Simulation summary

- missing oxygen atom in a low-density amorphous InGaZnO4 network of 5.53 g/cm³, 168-atom supercell, sample 5, E_F at the CBM, referenced to ½O2: DD-PBE0 (remark: a learned potential made the glass; not checked against measurements; corrected for the glass's own relaxation) lowest formation energy plus long-range migration barrier (charge +2) 4.94 eV